## gas-phase ligand exchange Ir(acac)(cod) + SiH(CH3)3 → IrH(cod) + Si(CH3)3(OC(CH3)(CHC(CH3)(O))), acac: acetylacetonate, cod: 1,5-cyclooctadiene
ωB97X-D3(BJ) results
molar entropy of the transition structure for elementary step 2 of 2 on the singlet PES relative to the separated reactants (298 K, 1 bar): -194.1 J/(mol K)
ZPE correction to the TS enthalpy relative to the isolated reactants (singlet surface, step 2 of 2): 5.0 kJ/mol